The (011̄2) surface of NZP-type KHf₂(PO₄)₃ (against: SiC) was studied in band alignment in DD-RSH-CAM (as a correction to r2SCAN), where its barrier for electrons from cubic SiC by DD-RSH-CAM equals 3.57 eV, its barrier for holes from cubic SiC by DD-RSH-CAM equals 3.78 eV and its limiting barrier from cubic SiC by DD-RSH-CAM equals 3.57 eV.